Calculated properties

MgHf$_{3}$N$_{4}$ (P6$_{3}$/mmc, no. 194), (10$\bar{1}$1) face by r²SCAN → surface formation energy 2.1 J/m^2